Computed values

* an O vacancy with added 2 H near the interface of amorphous Al2O3 on ZnO(11-20), 0.5 Å into the amorphous Al2O3 from interface 1: DFT-HSE06 (remark: one site in one model; a lower structure may be missing; includes a wider rearrangement of the stack; not checked against measurements) binding energy (positive if bound) relative to 2 separate atoms of interstitial H 4.2 Å into the amorphous Al2O3 (Fermi level at mid-gap of ZnO) -4.39 eV, binding energy (positive if bound) relative to 2 separate atoms of interstitial H 4.2 Å into the amorphous Al2O3 (Fermi level at the CBM of ZnO) -1.87 eV
* hydroxylated α-cristobalite SiO2(101) (single silanols, 4.9 OH/nm²), band of the symmetric C-H stretch of CH2 bonded to two C (mixed with the C-H stretch of CH bonded to two C and Ir; the higher in wavenumber of 2 such; 2 modes per cell) at the reacting site after the step O-H* + Ir(EtCp)(cod) → O-Ir(cod)* + EtCpH (cod = 1,5-cyclooctadiene), 1.6 nm² cell: r²SCAN+rVV10 (remark: the product may have lower forms) average length of the bonds undergoing the stretching vibration 1.094 Å, Cartesian interatomic force constant along the bond 29.4 eV/Å², share of the assigned vibration in the band 78 %
* reaction Rh(C2H4)2(acac)* → Rh(CH3C(O)CHC(CH2)O)(C2H4)2* + H* on Rh(211) precovered with 11.2 B per nm², 1.78 nm² cell, acac: acetylacetonate: rev-vdW-DF2 (remark: this method missed its lab check on clean surfaces' barriers) E_TS − E_IS, with the adsorbed reactant as initial state 0.67 eV, TS energy vs. gas-phase reactant -2.07 eV
* a single Al adatom on bare anatase TiO2(101): rev-vdW-DF2 (remark: the same calculation in r2SCAN+rVV10 missed its lab check on metal adatoms; the adatom is metastable, as it's lower once it enters or rearranges the surface; it lies within the top layers, so is no ordinary adatom) adatom adsorption energy E_ads (gas-phase atom as zero, negative if bound) -4.276 eV
* Si(100)-2×1 fully terminated by H–Si–Si–H dimers, reaction Si-H* + SiH3Me → Si-SiH2Me* + H2 (ligand exchange on a hydrogen-ended surface), 1.18 nm² cell: rev-vdW-DF2//r²SCAN+rVV10 (remark: not checked against measurements; a lower path may exist) activation energy E_a measured from the adsorbed state 2.34 eV, transition-state energy relative to the separated reactants 2.08 eV, overall activation energy (maximum energy increase from any state to any later state, including desorption) 2.34 eV
* Al2O3 on As-terminated In0.5Ga0.5As(001), As atom (bonded to 1 H at 1.52 Å, 1 Ga at 2.45 Å and 2 In at 2.60 to 2.61 Å; bonded to the added H; 9.4 Å into the In0.5Ga0.5As from the other interface) at As on Ga's site with added H (charge +1; 8.8 Å into the In0.5Ga0.5As from the interface) in a stack: HSE06 ΔSCF (remark: atoms' shifts narrowly missed their lab check; one small model of the interface; the alloy is an ordered stand-in) As 3d core-level shift relative to the mean binding energy inside defect-free In0.5Ga0.5As 0.07 eV
* amorphous multicomponent oxide with In, Ga and Zn cations in a mole ratio of 1:4:1, O atom (bonded to 1 In and 2 Ga; 3.22 Å from the defect) at interstitial H (charge -1; as H on metal; nearest metals Ga at 1.7 Å, Ga at 1.8 Å, Ga at 2.6 Å, Zn at 2.7 Å and In at 3.1 Å): DFT-r2SCAN (remark: not checked against measurements; a learned potential made the glass; usually not the lowest form at this charge; without the cell's charged background, about 0.2 eV higher per unit of positive charge; with the core hole its sign may differ) initial-state O 1s binding energy relative to the average for oxygen in the defect-free film -0.02 eV, ΔE_B(O 1s, initial state) with respect to the same site in the defect-free cell 0.01 eV
* amorphous multicomponent oxide with In, Ga and Zn cations in a mole ratio of 1:1:2, O atom (bonded to 1 In and 2 Zn; 3.84 Å from the defect) at an O vacancy (charge 0; the missing O was bonded to 1 In and 2 Zn; nearest metals Zn at 1.9 Å, Zn at 2.0 Å, Ga at 2.7 Å, In at 2.7 Å and Zn at 3.5 Å): DFT-r2SCAN (remark: such values missed their lab check; a learned potential made the glass) ¹⁷O quadrupolar coupling constant C_Q 4.69 MHz, asymmetry parameter η of the electric field gradient tensor 0.33
* bare monoclinic HfO2(-111), C atom (bonded to 2 H, O and C; one of 4 alike) of intact adsorbed Si(OEt)4, coverage 0.76 per nm²: r²SCAN+rVV10 C–H bond length 1.09 Å, C–O bond length 1.45 Å, d_C-C 1.51 Å, height above the topmost non-hydrogen atom of the adsorbate-free surface 2.2 Å
* cubic Y2O3 (space group Ia-3, No. 206), nearest-neighbor H_i–Ca_Y pair, charge -1, spin 1/2, on the Y site with 6 O at a mean 2.28 Å, about C1 symmetry, nucleus: O with 1 H at 2.09 Å, 3 Y at 2.24 to 2.32 Å and 1 Ca at 2.38 Å, 2.09 Å from the atom with the most spin: DFT-HSE06 (remark: this charge is never the stable one) isotropic ¹⁷O HFCC -48.5 MHz, uniaxial hyperfine constant b of the oxygen-17 nucleus (A∥ = a + 2b) -33.2 MHz, eQV_zz/h at the ¹⁷O nucleus -3.19 MHz, η_Q 0.19, ∫(ρ↑ − ρ↓) dV over the atom's Voronoi cell 0.203 electrons, integrated s spin density inside the atomic PAW sphere 0.007 electrons
* an O vacancy with added H near the interface of HfO2 on Si(001), 2.7 Å into the amorphous HfO2 from interface 1, the upper (001) face of Si against HfO2: DFT-r2SCAN (remark: one site in one model; a nearby site is lower; a lower state of another sort isn't counted; a lower structure may be missing; not checked against measurements) passivation reaction energy ΔE_r (products minus reactants, H2 molecules as the atom reservoir, E_F at mid-gap of Si) -0.42 eV
* amorphous In-Ga-Zn oxide (In:Ga:Zn = 3:2:1), O atom (bonded to 1 In, 1 Ga and 1 Zn; 2.70 Å from the defect) at an O vacancy holding one H (charge +1; as H on metal; the missing O was bonded to 1 In, 2 Ga and 1 Zn; nearest metals Ga at 1.8 Å, In at 2.0 Å, Ga at 2.6 Å, Zn at 3.1 Å and Ga at 3.2 Å): DFT-r2SCAN (remark: not checked against measurements; a learned potential made the glass; without the cell's charged background, about 0.2 eV higher per unit of positive charge; with the core hole its sign may differ) initial-state O 1s binding energy relative to the average for oxygen in the defect-free film -0.38 eV, ΔE_B(O 1s, initial state) with respect to the same site in the defect-free cell -0.01 eV
* hydroxylated Al2O3(0001) of the α phase, with 15.3 bridging OH groups per nm², reaction O-H* + InMe2(dmp) → O-InMe(dmp)* + CH4 (first ligand exchange; dmp = 3-dimethylaminopropyl), 1.37 nm² cell: RPBE//r²SCAN+rVV10 (remark: not checked against measurements; a bond of the adsorbed molecule has already changed) initial-state adsorption energy ΔE_ads (negative if energetically favourable) 0.64 eV
* ZnInGaO4 (space group R3m), Ti on Zn's site, ordered model, charge +2: HSE06 (partly with r²SCAN force constants) + T-matrix (remark: not checked against measurements; the defect's scattering is probably a little low; a charged defect's resonance can depend on the cell's size; the real, disordered material conducts heat much less well) first (lowest) phonon-scattering resonance frequency, from phase shifts, whether sharp or broad 2.5 THz
* bare iridium (111) substrate, band of the up-and-down vibration of H bonded to three Ir (one mode per cell) at the reacting site after the step Ru(EtCp)2 → C14H17Ru* + H* (Ru(EtCp)2 dissociates at a C-H bond of an ethyl's CH3), 1.0 nm² cell: rev-vdW-DF2 (remark: not checked against measurements; the product may have lower forms) surface-normal component of the infrared intensity per cell 0.0 km/mol
* TaN (space group P-6m2, No. 187), cleavage through a sheet of Pt on Ta sites in the (10-10) plane, WC-type structure, 2.95 Pt per nm² or 1 per 4 primitive cells of the plane, neutral cell, cut between atomic planes 1.70 Å apart, with N outermost on one side and Ta on the other: RPBE on rescaled r²SCAN geometries (remark: not checked against measurements; may be of another magnetic state) change in rigid work of separation per Pt atom relative to the pure crystal -4.27 eV, σ_max of the rigid traction–separation curve (estimated at the r²SCAN peak position) 36.1 GPa, relative shift of the maximum traction from the pure-crystal value, estimated at the opening of maximum traction in r2SCAN -34.8 %
* slab of Ge(110) whose top-layer atoms are each capped with one H, etch step (*Ge)(*GeH)2Ge• + CH3Cl(g) → (*Ge)(*GeH)2GeCl + CH3(g) (the dangling bond taking Cl from CH3Cl), 1.36 nm² cell: RPBE//r²SCAN+rVV10 (remark: not checked against measurements) binding energy of the reactant to the surface (negative if bound) 0.09 eV, net energy change from isolated reactants to isolated products 0.30 eV, final-state energy relative to the separated reactants (products still adsorbed) 0.39 eV, desorption energy E_des of the volatile product -0.08 eV
* amorphous multicomponent oxide with In, Ga and Zn cations in a mole ratio of 5:1:6, O atom (bonded to 3 In and 1 Zn; 2.50 Å from the defect) at an O vacancy with one H 2.0 Å away (charge -1; as H on metal; the missing O was bonded to 1 In, 1 Ga and 1 Zn; the metals nearest to the vacant site are Zn at 1.6 Å, Ga at 1.7 Å, In at 2.3 Å, Zn at 3.4 Å and In at 3.4 Å): LAK on r²SCAN geometries (remark: such values missed their lab check; a learned potential made the glass; it may ionize in a larger cell; metals trap two of the electrons, and in HSE06 such forms are almost never as stable as charge +1) ¹⁷O quadrupolar coupling constant C_Q -1.47 MHz
* O diffusion along the coincidence-site-lattice interface between Mo(110) and N-terminated TiN(111), matched at 14:13 surface cells, rotated by 0.8°, TiN strained by 0.2% and -2.7%: DFT-PBEsol (remark: the same calculation in r2SCAN missed its lab check; an idealized interface; the path in the bulk is nearly flat, and its top is unsure) activation energy in the easiest direction minus the bulk value 1.63 eV, ΔQ + E_seg for the direction of lowest activation energy, with ΔQ = Q_gb − Q_bulk -0.25 eV
* conversion of the adsorbed copper complex Cu(dmap)2 into Cu(CH3N(CH3)CH2C(CH3)O)(dmap)* + H* on Al-terminated θ-CuAl2(001) bearing 5.5 C2H5 per nm², 1.83 nm² cell, dmap: 1-dimethylamino-2-propoxide: harmonic transition-state theory on RPBE//rev-vdW-DF2 (remark: the surface itself rearranges; the layer rearranges into a higher form than its reference, and a lower one may exist; an adsorbed state may be short-lived; it may split as it lands; may be too fast, as any rise to the separated fragments isn't counted; the reactant is unbound in this method, so this means little) 200 °C forward rate constant, log10(k/s⁻¹) -8.2, 300 °C forward rate constant, log10(k/s⁻¹) -4.4, 400 °C forward rate constant, log10(k/s⁻¹) -1.7
* Si(OSiH3)3-NHSiH3 + H2PO4⁻ reaction in water (Si–N cleavage, silicon oxynitride cluster model), 3 further explicit waters, etchant at 1 mol/L, associative path: LC-ωPBE-D3(BJ)/SMD//B3LYP-D4 (remark: this method missed its lab check; the change with temperature is unreliable; ωB97M-V's Si-N barriers are far below those from measured etch rates) log10(k_Eyring/s⁻¹) per bond at 80 °C with 1 mol/L etchant 2.6, log10(k_Eyring/s⁻¹) per bond at 160 °C with 1 mol/L etchant 2.3
* vacancy-compensated Mg-doped wurtzite AlN (Mg on 18.8% of cation sites, vacancies on 6.25% of N sites), stress-free, one quasi-random Al39Mg9N45 cell, uniform polarization reversal through the layered hexagonal structure: HSE06 on r²SCAN+rVV10 geometries (remark: not checked against measurements) ferroelectric switching barrier 101.1 meV per formula unit
* one Br atom on a free-standing graphene sheet with a 21.8° pentagon–heptagon tilt boundary: HSE06-D3(BJ) on r²SCAN+rVV10 geometries (remark: barely checked against measurements; a lower site may be missing) E(host) + E(free atom) − E(host + atom) at the lowest-energy site 0.63 eV, energy relative to ½ Br2, at its deepest site 0.52 eV, ΔE vs a pristine-sheet adatom (deepest site) -0.04 eV
* amorphous In-Ga-Zn oxide (In:Ga:Zn = 2:1:3), O atom (bonded to 1 In and 3 Zn; to 2 In and 2 Zn without the defect; 3.02 Å from the defect) at an O vacancy (charge +2; the missing O was bonded to 1 Ga and 3 Zn; nearest metals Zn at 2.3 Å, Zn at 2.4 Å, Zn at 2.6 Å, Ga at 3.0 Å and Zn at 3.4 Å): HSE06 on r²SCAN geometries (remark: such values missed their lab check; a learned potential made the glass) ¹⁷O quadrupolar coupling constant C_Q 2.34 MHz